First-principles data

a-GaZnO (Ga:Zn = 1:1), O atom (neighbours Ga at 1.84 Å (which has 4 O), Ga at 1.96 Å (5 O), Zn at 2.02 Å (4 O); 1.92 Å from the defect) at an O vacancy (charge +2; the missing O was bonded to 2 Ga and 1 Zn; nearest metals Ga at 1.9 Å, Ga at 2.0 Å, Zn at 2.2 Å, Zn at 3.1 Å and Ga at 3.2 Å), broadening width 1 eV, energies corrected to reproduce the experimental peak in ZnO
functional: r²SCAN with half a core hole
remark: such values missed their lab check; a learned potential made the glass
onset of the O K-edge absorption (where the cross-section reaches 0.25 Mb): 532.10 eV
centroid of the O K-edge absorption (over 528 to 548 eV): 538.89 eV
peak energy of the O K-edge absorption (1st of 3 peaks): 536.1 eV
peak energy of the O K-edge absorption (2nd of 3 peaks): 537.8 eV
peak energy of the O K-edge absorption (3rd of 3 peaks): 545.7 eV

single Nb atom on Te-deficient freestanding monolayer 1H-MoTe2, one Te atom removed from the top surface
functional: r²SCAN+rVV10
remark: not checked against measurements; the top is a crossing of two electronic states; assumes that the spin changes freely; leaving the opening costs more
barrier to pass through the sheet from its deepest site: 3.80 eV